With DFT-LDA, we obtain for P42/nmc HfO2 containing 1.56% uncompensated V_O per O site (constrained to polar-phase (001) (ε_biaxial = 0%), own most stable orientation, Hf32O63 per cell) (remark: not checked against measurements) a mean optical permittivity of 5.37. Calculations on methylsilane adsorbed on amorphous Si3N4 with 4.3×10¹⁴ cm⁻² NH2 and 4.3×10¹⁴ cm⁻² NH (simulation cell cross-section 1.16 nm²) with optB88-vdW//r²SCAN+rVV10 (remark: not checked against measurements; one patch of a glass that a learned potential made; the slab has a lower form) yield a molecular adsorption energy (negative if bound) of -0.48 eV. With r²SCAN-D4//ωB97X-D3(BJ), we obtain for gaseous Ni(OH)2 (name: dihydroxonickel) (remark: not checked against measurements) a vertical ionization energy of 9.98 eV, an adiabatic ionization energy of 9.71 eV, a vertical electron affinity of 1.33 eV, an adiabatic electron affinity of 1.54 eV and an anion vertical detachment energy of 1.76 eV. With harmonic transition-state theory on r²SCAN+rVV10//rev-vdW-DF2, we obtain for the surface reaction CH3CHCH_ads → CH3CCH_ads + H_ads on IrAl(110), Al/Ir termination (remark: the same calculation in rev-vdW-DF2 missed its lab check on barriers) a log10 of the forward rate constant in s⁻¹ (200 °C) of 9.1, a log10 of the forward rate constant in s⁻¹ (300 °C) of 9.8, a log10 of the forward rate constant in s⁻¹ (400 °C) of 10.3 and a log10 of the backward rate constant in s⁻¹ (300 °C, per site at unit coverages) of 2.0. With r²SCAN, we obtain for Ta at the symmetric [1-100] tilt grain boundary with (11-23) boundary plane in hcp Ru (Ru-site substitution, d = 1.2 Å from the GB plane, GB area per solute 0.83 nm²) (remark: this method missed its lab check) a segregation energy from a substitutional site in bulk Ru (negative if bound) of -0.34 eV. With HSE06 (relaxed in HSE06), we obtain for N on O's site in amorphous Ga-Zn oxide (Ga:Zn = 5:1) (at an O site originally bonded to Ga at 1.79 Å, Ga at 1.88 Å, Ga at 1.91 Å) (remark: a learned potential made the glass; not checked against measurements, and a related check on crystals missed; one site in one model) an effective correlation energy U of 0.06 eV. With r²SCAN, we obtain for w-Al0.67Sc0.33N with Zn at 18.8% of the metal sites and charge-balancing vacancies at 6.25% of the N sites (zero pressure, one Al23Sc16Zn9N45 SQS, single-domain state) (remark: not checked against measurements) a piezoelectric constant e33 of 2.33 C/m², a piezoelectric constant e31 of -0.50 C/m², a piezoelectric constant e15 of -0.16 C/m² and a piezoelectric constant e31,f of a clamped film of -2.11 C/m². Calculations on gaseous CCl3I (name: trichloroiodomethane) with ωB97M-V//ωB97X-D3(BJ) yield a vertical ionization energy of 9.82 eV. With ωB97M-V//r²SCAN+rVV10, we obtain for the reaction O-H* + Ru(tmm)(CO)3 → O-Ru(CO)3(tmm·H)* (Ru(tmm)(CO)3 = tricarbonyl(trimethylenemethane)ruthenium) at a full inhibitor layer of (3-aminopropyl)triethoxysilane (bound by APTES + H* → SiC7H18NO2* + C2H6O; 1.4 per nm²) on amorphous SiO2 surface with an OH density of 4.1 nm⁻² (simulation cell cross-section 1.45 nm²) (remark: not checked against measurements; one patch of a glass that a learned potential made; the slab has a lower form) a reaction energy (from the separated reactants to the adsorbed products) of 0.05 eV. Calculations on the band of the symmetric B-H stretch of BH2 bonded to two Si (one mode per cell) at the reacting site after the step BH3(g) + H* → BH2* + H2(g) (at a surface Si atom) on H-covered Si(001)-2×1 (2.4 nm² cell) with GGA-PBEsol (remark: not checked against measurements; the product may have lower forms; rough, from few k-points) yield an infrared intensity (per cell, summed over both in-plane directions) of 4.4 km/mol. With HSE06 ΔSCF on r²SCAN+rVV10 geometries, we obtain for a C atom (bonded to 3 H and N; one of 8 alike) of intact adsorbed Ti(NMe2)4 on OH-terminated amorphous InGaZnO4 (6.9 OH nm⁻²) (adsorbate coverage of 0.86 per nm²) (remark: its lab check passed, but had no case like this; one small patch, and a learned potential made the glass; the surface is metastable, as it has a lower form) a core-level C 1s binding energy (from the vacuum level of the adsorbate-free surface, calibrated to one measured line) of 290.49 eV. Calculations on Rh(CH2CHCH2)(ads) → Rh(ads) + CH2CHCH2(ads) on Rh(111) with r²SCAN+rVV10//rev-vdW-DF2 (remark: the same calculation in rev-vdW-DF2 missed its lab check; the slab's lower magnetic state isn't used) yield an activation barrier from the adsorbed reactant of 0.34 eV. With rev-vdW-DF2, we obtain for adsorbed AlH(CH3) on Al-terminated θ-CuAl2(001) (remark: this method missed its lab check) a formation energy (against Al(s) and CH4(g)) of 0.00 eV. With r²SCAN+rVV10, we obtain for H2 on an otherwise clean Ti(0001) surface (non-dissociative adsorption, θ = 0.84 nm⁻²) (remark: the slab's magnetism is unchecked; the slab's magnetism is probably much exaggerated; at best metastable, as a reacted form is lower in r2SCAN+rVV10) a shortest bond from adsorbate H to surface Ti of 1.93 Å and a largest change in H-H bond length on adsorption of 0.111 Å. With harmonic transition-state theory on RPBE//rev-vdW-DF2, we obtain for Al(CH3)3Cl(a) → Al(CH3)3(a) + Cl(a) on the W(110) facet (remark: the barrier may be far too high, as the path may not begin at the reactant's lowest pose; further bonds break past the saddle) a log10 of the backward rate constant in s⁻¹ (300 °C, per site at unit coverages) of 6.3. Calculations on an O atom (bonded to 2 Ga and 1 Zn; 2.70 Å from the defect) at an O vacancy holding two H (charge +2; as one H on metal and a hydroxyl; the missing O was bonded to 1 In and 2 Ga; nearest metals Ga at 2.0 Å, In at 2.0 Å, Ga at 2.5 Å, Zn at 3.5 Å and Ga at 3.5 Å) in amorphous In-Ga-Zn-O (In:Ga:Zn = 2:3:1) with HSE06 on r²SCAN geometries (remark: such values missed their lab check; a learned potential made the glass) yield a quadrupole coupling C_Q of ¹⁷O of 5.02 MHz. With r²SCAN+rVV10, we obtain for a free-standing (100) slab of antipolar orthorhombic (Pbca) ZrO2 with 6 cation layers (indices referred to a 10.1 × 5.3 × 5.1 Å cell, 1 × (2 N substituting for 3 O) per 27 Å² surface cell on each side) (remark: not checked against measurements) a mean bond length in cation layer 1 (counted from the surface, mean of both faces) of 2.050 Å, a mean bond length in cation layer 2 (counted from the surface, mean of both faces) of 2.165 Å and a mean bond length in cation layer 3 (counted from the surface, mean of both faces) of 2.150 Å. Calculations on one H2 molecule in SiOₓ (amorphous, x = 1.5, cell formula Si44O66) (saddle-point configuration at one amorphous cell's Si6O6 ring bottleneck, nearest atom 2.23 Å from the center in the gas-free matrix, minimum penetrant–matrix distance H–O 2.46 Å) with r²SCAN+rVV10 (remark: the glass is a bond-switching model) yield a harmonic wavenumber of the guest with the glass held still (highest mode) of 4470 cm-1, a harmonic wavenumber of the guest with the glass held still (2nd highest mode) of 630 cm-1, a harmonic wavenumber of the guest with the glass held still (3rd highest mode) of 550 cm-1, a harmonic wavenumber of the guest with the glass held still (4th highest mode) of 280 cm-1 and a harmonic wavenumber of the guest with the glass held still (5th highest mode) of 230 cm-1. With ωB97M-V//r²SCAN+rVV10, we obtain for H2S adsorbed on freestanding monolayer h-BN (non-dissociative adsorption, θ = 0.74 nm⁻²) (remark: not checked against measurements) an adsorption energy (negative if bound) of -0.19 eV. Calculations on GaN (space group P6_3mc) doped with 6.1×10²⁰ cm⁻³ of Zn replacing 1.39% of the Ga atoms (without spin-orbit coupling, periodic arrangement of neutral dopant atoms, undoped bulk r2SCAN cell dimensions) with LAK on r²SCAN geometries (remark: the same calculation in HSE06 missed its lab check) yield an optical effective mass along c (undoped host with as many holes in rigid bands) of 1.55 m_e and an optical effective mass perpendicular to c (undoped host with as many holes in rigid bands) of 1.46 m_e. With optB88-vdW//r²SCAN+rVV10, we obtain for WCl5 adsorbed on Cu native-oxide surrogate, Cu2O(100) with 5.6 bridging OH per square nanometer (simulation cell cross-section 1.43 nm²) (remark: not checked against measurements; a lower, reacted state exists; an electron probably moves on adsorption; includes a rearrangement of the surface) a molecular adsorption energy (negative if bound) of -1.76 eV. With CCSD(T)//ωB97X-D3(BJ), we obtain for the gas-phase dissociative ionization e⁻ + SiH2(tBu) → SiH2⁺ + tBu + 2 e⁻ (remark: not checked against measurements) a thermochemical threshold energy at 0 K of 11.47 eV. Calculations on interstitial hydrogen near the interface between amorphous ZrO2 and the underlying amorphous Al2O3 (0.6 Å from interface 1 in a-Al2O3, bonded to 1 O for q = +1 and to 1 Al + 1 Zr for q = -1) with HSE (remark: one site in one model; the H stays a proton, with its electrons on the stack's own atoms) yield a net spin moment (charge state 0) of 1 μB, a length of the H atom's shortest bond, to O (charge state 0) of 0.962 Å, an intrinsic atomic orbital (IAO) charge of the H atom (charge state 0) of 0.40 e and a largest Hirshfeld spin of one atom, on Zr (charge state 0) of 0.44 μB. Calculations on the isolated neutral Sb–Re diatomic system (lowest state found, V(r)/(Z_1Z_2e²/4πε_0r)) with scalar-relativistic r²SCAN (remark: not checked against measurements) yield a screening function (0.4 Å apart) of 0.0606, a screening function (0.45 Å apart) of 0.0472, a screening function (0.5 Å apart) of 0.0374, a screening function (0.6 Å apart) of 0.0246, a screening function (0.7 Å apart) of 0.0164 and a screening function (0.8 Å apart) of 0.0111. Calculations on the gas-phase reaction ZrBr4 + H2S → ZrBr3(SH) + HBr with transition-state theory on PBE0-D3(BJ) (remark: not checked against measurements; the saddle lies below the separated products; the barrier from the reactants' complex may be much higher) yield a log10 of the rate per molecule in s⁻¹ under 100 Pa of the co-reactant (200 °C) of -2.7, a log10 of the rate per molecule in s⁻¹ under 100 Pa of the co-reactant (300 °C) of -1.6 and a log10 of the rate per molecule in s⁻¹ under 100 Pa of the co-reactant (400 °C) of -0.8. With r²SCAN+rVV10, we obtain for a perovskite cell of 8 CaTiO3 units with co-substitution of 4 Ca by Y and 4 Ti by Al (stress-free P1 structure, one SQS configuration, axes of the pseudocubic cell with a ≤ b ≤ c) (remark: not checked against measurements; the perovskite cell's tilts and polarity may come from its cation order) a mean bond angle at the anions that join octahedra of 153.1 degrees and a largest deviation of a cell angle from 90° of 1.4 degrees. Calculations on the B–H complex (B_{Mg}–H_{i}) in periclase (MgO) (charge +2, Cs symmetry, local vibrational mode: the 3rd highest of 7) with r²SCAN (remark: its lab check passed, but had no case like this) yield a harmonic wavenumber of 1158 cm-1 and a harmonic wavenumber (¹⁰B in place of ¹¹B at the defect's B) of 1199 cm-1. With rev-vdW-DF2//r²SCAN+rVV10, we obtain for the reaction Sb (second layer) + Ge (top layer) → Sb (top layer) + Ge (second layer) (direct exchange between the top two layers; the two bonded atoms swap places directly, with no adatom or vacancy to help) on unpassivated, adsorbate-free Ge(001) surface, 2×1 (periodic surface cell, 2.56 nm²) (remark: not checked against measurements; a bare dimer is flat rather than buckled in some state; the reference surface relaxed to a lower form) a reaction energy of -0.51 eV. Calculations on the elementary step SiI3CH3* → SiI2CH3* + I* on Si-terminated MoSi2(10-11) (hexagonal phase) with r²SCAN+rVV10//rev-vdW-DF2 (remark: the same calculation in rev-vdW-DF2 missed its lab check; the surface itself rearranges) yield an activation barrier from the adsorbed reactant of 0.34 eV and an energy of the transition state relative to the gas-phase reactant of -0.38 eV. With PBE0-D3(BJ) on r²SCAN+rVV10 geometries, we obtain for the reaction Si-CH3 + H2S → Si-SH + CH4 of one molecule with one Si-CH3 bond in hydrogenated amorphous silicon carbonitride (SiCN:H) with 39% H (modelled as Si36N22C28H54) (mean over 3 typical bonds) (remark: barely checked against measurements; the glass is a bond-switching model; probably about 0.2 eV too low, to judge by coupled cluster on molecules) a transition-state energy (relative to the free gas and the empty glass) of 1.97 eV and an activation barrier (from the molecule's lowest state beside the bond) of 2.36 eV. Calculations on an O atom (bonded to 2 Ga and 1 Zn; 2.97 Å from the defect) at an O vacancy holding one H (charge -1; as H on metal; the missing O was bonded to 2 Ga and 1 Zn; nearest metals Ga at 1.8 Å, Zn at 1.9 Å, Ga at 2.7 Å, Ga at 3.1 Å and Ga at 3.4 Å) in amorphous In-Ga-Zn oxide (In:Ga:Zn = 1:1:4) with r²SCAN (remark: such values missed their lab check; a learned potential made the glass; it may ionize in a larger cell; metals trap two of the electrons, and in HSE06 such forms are almost never as stable as charge +1) yield a quadrupole coupling C_Q of ¹⁷O of 4.88 MHz and a field-gradient asymmetry η of 0.63. With RPBE//rev-vdW-DF2, we obtain for the surface reaction Al(CH3)F2_ads → Al(CH3)F_ads + F_ads on CoAl(110), Al/Co termination an activation barrier from the adsorbed reactant of 0.65 eV and an energy of the transition state relative to the gas-phase reactant of -0.30 eV.